Si(110) covered with hydrogen except at the reacting site, band of the bend of GeH bonded to Ge and two Si (2 modes per cell) at the reacting site after the step SiH4(g) → SiH3* + H* (at two bonded surface atoms (bare Ge and bare Ge)), A$_{cell}$ = 1.3 nm²
functional: rev-vdW-DF2
remark: not checked against measurements; the product may have lower forms
IR intensity per cell with the field normal to the surface: 1.2 km/mol

OH-terminated amorphous SiO$_{2}$ (4.1 OH nm⁻²), band of the Si-O stretch of O bonded to Hf and Si (mixed with the antisymmetric Hf-O stretch of O bonded to Hf and Si; Si-O stretch of OH bonded to Si; the lower in wavenumber of 2 such; one mode per cell) at the reacting site after the step O-H* + O-HfCl3* → (O)2HfCl2* + HCl (earlier: HfCl4 binds at O-H and loses Cl as HCl), A$_{cell}$ = 1.5 nm²
functional: rev-vdW-DF2
remark: not checked against measurements; one small patch, and a learned potential made the glass; the product may have lower forms
IR intensity per cell with the field normal to the surface: 3.4 km/mol

clean monoclinic HfO$_{2}$($\bar{1}$11) surface, band of the Mo-O stretch of O bonded to two Hf and Mo (one mode per cell) at the reacting site after the step MoO2Cl2 → MoO2Cl* + Cl*, A$_{cell}$ = 1.3 nm²
functional: r2SCAN+rVV10
remark: not checked against measurements; the product may have lower forms
IR intensity per cell with the field normal to the surface: 42 km/mol

H-saturated Ge(100)-2×1 (two H per dimer, one on each Ge), band of the bend of GeH bonded to three Ge (2 modes per cell) at the reacting site before the step Ge-H* + SiMe3(NMe2) → Ge-NMe2* + SiHMe3, A$_{cell}$ = 1.3 nm²
functional: PBEsol
remark: not checked against measurements; rough, from few k-points
in-plane IR intensity per cell (x + y): 1100 km/mol